Compound & Symmetry & Case & Method & Remark & Result \\
\hline
HfBeGe(10-11) surface & P6₃/mmc & - & DFT-r2SCAN & - & work function 3.83 eV \\
CdZnSb₃As & P4₁ & - & DFT-r2SCAN & - & volume 31.2 Å³ per atom \\
Ti₂Ru₄BeSi(211) surface & I4₁/amd & - & DFT-r2SCAN & - & work function 4.01 eV \\
Pd₅Cu₂In₂(301) surface & P4₂/mnm & - & DFT-r2SCAN & - & surface energy 1.27 J/m² \\
BSCl & P6₃mc & - & r²SCAN+rVV10 & - & density 2.60 g/cm³; energy above competing phases 47 meV/atom; cohesive energy 4.30 eV/atom \\
Sn₂GeSi(102) surface & I-42d & - & DFT-r2SCAN & - & surface energy 0.95 J/m² \\
Sc₄ON₃ & Pm-3m & - & DFT-r2SCAN & - & shear modulus 164 GPa; Young's modulus 391 GPa \\
Sc2TcNi & Fm-3m & (311) surface, no spin & r²SCAN+rVV10 & - & work function 3.44 eV \\
LiMg₂Cu₃ & P6₃/mmc & - & DFT-r2SCAN & - & volume 14.4 Å³ per atom \\
PbMnSBr₂ & Pnma & - & r²SCAN+U+rVV10 & - & shear modulus 17 GPa; Young's modulus 46 GPa \\
Cr₃PdN & Pm-3m & - & OFR2 & the magnetic order is undecided & net magnetic moment 0.30 μB per atom \\
NbTcB₃ & Cmcm & - & DFT-r2SCAN & - & shear modulus 206 GPa; Young's modulus 505 GPa \\
Ni₄TaNb₄Sb₃O₂₄ & Cmm2 & - & r²SCAN+U & - & density 6.28 g/cm³; energy above competing phases 13 meV/atom \\
K₂CuHgSiAs₃ & Pm & - & DFT-r2SCAN & - & calculated Kane energy of the transition across the least direct gap 0.00 eV \\
TaNb₅InBi & Pmm2 & - & DFT-PBEsol & - & bulk modulus 171 GPa \\
In7GaSe8 & R3m & (0001) surface & DFT-r2SCAN & - & surface energy 0.03 J/m² \\